{"formula": "O vacancy near the SiO2/4H-SiC(11-20) interface", "case": "3.0 Å from interface 2 in a-SiO2, coordinated by 2 Si", "xc": "HISS", "remark": "one site in one model; the same calculation in HSE06 missed its lab check", "effective correlation energy U (charge +1) [eV]": -1.26}
{"formula": "O vacancy near the interface of an amorphous HfO2 layer on a WSe2 monolayer", "case": "2.0 Å from interface 2 in a-HfO2, coordinated by 3 Hf", "xc": "HSE06+D3(BJ)", "remark": "one site in one model; the defect moves or rebonds away from this site; a lower structure may be missing; this method missed its lab check", "effective correlation energy U (charge +1) [eV]": -2.11}